the gas-phase dissociative electron attachment e⁻ + YCl2(NEt2) → YCl2 + NEt2⁻ / PBE0-D3(BJ)//ωB97X-D3(BJ) (remark: not checked against measurements) / thermochemical threshold at 0 K 3.09 eV